First-principles data

According to r2SCAN meta-GGA, a Ta_Sn-N_O pair in cassiterite (SnO2) (charge 0, Cs symmetry, local vibrational mode: the only one) (remark: its lab check passed, but had no case like this) has a ν_harm(¹⁵N) − ν_harm(¹⁴N) for isotopic substitution of the defect N of -23.5 cm-1 and a Δω_harm (¹⁶O → ¹⁸O at a nearby O site) of -2.7 cm-1.